Calculated properties

corundum (Al2O3), defect pair of C substituting for O and a H interstitial, charge -1, C1 symmetry, local vibrational mode: the 3rd highest of 4, an asymmetric Al-C-Al stretch by PBEsol at r2SCAN's lattice (remark: its lab check passed, but had no case like this) => ν_harm 1004 cm^-1
GaN(0001) with a full mixed monolayer on the first-layer Ga atoms (75% OH, 25% H2O), band of the scissor of OH2 bonded to Ga (the lower in wavenumber of 2 such; 2 modes per cell), cell covering 1.0 square nanometres by rev-vdW-DF2 (remark: the slab has an unscreened polarization field) => intensity-weighted harmonic frequency ΣI_iω_i/ΣI_i 1493 cm^-1